Simulation summary

At the r²SCAN+rVV10 level, C14H14I2N2O2Pt (P21/c) shows a number of 2p electrons per carbon atom in filled states of 2.6, a centre of gravity of the occupied C 2p states with respect to the top of the valence band of -5.78 eV, a number of 2p electrons per oxygen atom in filled states of 4.6, a centre of gravity of the occupied O 2p states with respect to the top of the valence band of -4.27 eV, a number of 5p electrons per iodine atom in filled states of 5.4 and a centre of gravity of the occupied I 5p states with respect to the top of the valence band of -1.57 eV.